{"compound": "terbium nitride (TbN)", "space_group": "#225", "method": "WC", "net moment [μB per atom]": 3.10, "experiment": "saturation moment per atom 3.15 μB (0 K)"}
{"compound": "Sb2PI", "space_group": "#156", "method": "PBE+D3(BJ)", "density of states within about 0.4 eV of the Fermi level [states/eV per atom]": 0.433}
{"compound": "W", "method": "GGA-PBEsol", "density [g/cm³]": 19.46, "mean distance to the nearest neighbour [Å]": 2.731, "lattice constant a [Å]": 3.154, "mean distance from the W site to its 8 nearest neighbours [Å]": 2.731, "experiment": "density 19.3 g/cm³ (bulk), a = 3.16 Å (bcc, 298 K)"}
{"compound": "CdMg3S3Te", "space_group": "#156", "system": "+1% biaxial strain in the (0001) plane", "method": "HSE06@PBE", "computed band gap [eV]": 1.81}
{"compound": "lanthanum gallium oxide (LaGaO3)", "space_group": "#74", "system": "-2.4% biaxial strain in the (010) plane", "method": "GGA-PBEsol", "lattice constant a [Å]": 5.338, "lattice constant b [Å]": 7.933, "lattice constant c [Å]": 5.404, "density [g/cm³]": 7.448, "mean distance to the nearest neighbour [Å]": 2.032, "shortest distance from Ga to its first shell of neighbours [Å]": 1.928, "experiment": "unstrained LaGaO3 (perovskite, Pnma): density 7.208 g/cm³ (from unit-cell volume)"}
{"compound": "PbGeO2Te", "space_group": "#107", "method": "GGA-PBEsol", "density of states within about 0.2 eV of the Fermi level [states/eV per atom]": 0.434}
{"compound": "hexagonal GeSb4Te7", "space_group": "P-3m1", "system": "+3% biaxial strain in the (0001) plane", "method": "rev-vdW-DF2", "remark": "doubtful: the gap is so narrow that the bands may be crossed or inverted", "computed band gap [eV]": 0.02, "experiment": "GeSb4Te7 (amorphous): optical gap 0.5 eV (film, optical transmission)"}
{"compound": "lead zirconium titanium oxide (Pb3ZrTi2O9)", "space_group": "#25", "system": "+2% biaxial strain in the (100) plane, other dimensions held", "method": "GGA-PBEsol", "energy relative to the unstrained cell [meV/atom]": 6.639, "mean in-plane stress, positive in tension [GPa]": 4.176}
{"compound": "Ga2SeS", "space_group": "#187", "method": "PBE+D3(BJ)", "density [g/cm³]": 4.551, "mean distance to the nearest neighbour [Å]": 2.406, "lattice constant a [Å]": 3.681, "lattice constant c [Å]": 15.57, "mean distance from the Ga site to its 4 nearest neighbours [Å]": 2.418}
{"compound": "Y2Al5BN8", "space_group": "#156", "system": "at 9 GPa", "method": "PBE+D2", "computed band gap [eV]": 1.70}
{"compound": "2H-MoTe2", "space_group": "#194", "system": "+3.6% uniaxial strain along [1-100], other dimensions held", "method": "vdW-DF-cx", "hole mass (harmonic mean over directions) [m_e]": 1.176, "energy relative to the unstrained cell [meV/atom]": 13.10, "uniaxial stress, positive in tension [GPa]": 4.403}
{"compound": "hafnium tin oxide (HfSnO4)", "space_group": "#115", "system": "at 5 GPa", "method": "GGA-PBEsol", "lattice constant a [Å]": 3.536, "lattice constant c [Å]": 5.241, "density [g/cm³]": 9.152, "mean distance to the nearest neighbour [Å]": 2.030, "shortest distance from O to its first shell of neighbours [Å]": 2.022, "longest distance from O to its first shell of neighbours [Å]": 2.039}